Computed values

Task: estimate the r²SCAN+U+rVV10 result for CsKMo3O10 [Pnma].
Answer: formation enthalpy -2.06 eV per atom

Task: estimate the r2SCAN result for Zr11N12(0001) [R-3m].
Answer: surface energy 0.28 J m⁻²

Q: What does r²SCAN-L give for AlGaRu2Ge [I4mm]?
A: The mass density is 8.83 g/cm^3 and the DOS at the Fermi level is 0.14 per eV per atom.

Task: estimate the r²SCAN+D4 result for Ge3MoTe3O2F16 [C2].
Answer: theoretical VBM–CBM gap 2.21 eV

Task: estimate the r2SCAN result for AlNi2Si3(111) [Pn-3m] (non-spin-polarized).
Answer: vacuum work function 4.69 eV

Task: estimate the r2SCAN result for Nb3AlCu11GdO16 [P1].
Answer: theoretical VBM–CBM gap 0.96 eV

Task: estimate the HSE06 result for EuMg3B8F32 [P-1].
Answer: theoretical VBM–CBM gap 4.52 eV

Q: What does r²SCAN+rVV10 give for ThNa2I4Cl2 [P4_2/mnm]?
A: The mass density is 4.21 g/cm^3, the E_hull (compound itself excluded from the hull) is 71 meV atom⁻¹ and the cohesive energy (E_coh) is 3.59 eV per atom.

Q: What does r2SCAN give for Be3CdTe4 [I-42m]?
A: The formation enthalpy is -0.45 eV per atom.

Task: estimate the r²SCAN+rVV10 result for the (151) surface of Rb5Gd2Sc3O10 [C2/m].
Answer: surface energy 0.64 J m⁻²

Task: estimate the r2SCAN result for Na3NiAu2Bi3 [P-62m].
Answer: atomic volume 23.1 A^3/atom

Q: What does r2SCAN give for B7C2N7 [Cm]?
A: The G is 94 GPa and the Young's modulus of elasticity is 228 GPa.

Q: What does r²SCAN+rVV10 give for SnPb2HgCa2As2Se2 [R-3m]?
A: The theoretical minimum vertical gap between the valence and conduction bands is 0.51 eV.

Task: estimate the r2SCAN result for Ac2ScN3 [C2/c].
Answer: formation enthalpy -1.50 eV per atom

Q: What does r2SCAN give for Sc3Sr2Ge4 [Pnma]?
A: The mass density is 4.75 g/cm^3, the E_hull (compound itself excluded from the hull) is 6 meV atom⁻¹, the cohesive energy (E_coh) is 4.30 eV per atom and the DOS at the Fermi level is 0.21 per eV per atom.

Task: estimate the HSE06 result for AlCuCa2O3S [P4/nmm].
Answer: theoretical minimum vertical gap between the valence and conduction bands 3.24 eV